{"compound": "rutile germanium dioxide", "system": "started as Pnnm", "method": "revPBE+D3(BJ)", "ΔE relative to the rutile structure [meV atom⁻¹]": 0.000}
{"compound": "α-quartz silica", "space_group": "P3₁21, trigonal", "method": "PET-MAD-S 1.6 (machine-learned potential)", "ΔE relative to the rutile structure [meV atom⁻¹]": -143.4}
{"compound": "anatase-type SnO2", "space_group": "I41/amd", "method": "rev-vdW-DF2", "ΔE relative to the rutile structure [meV atom⁻¹]": 98.24}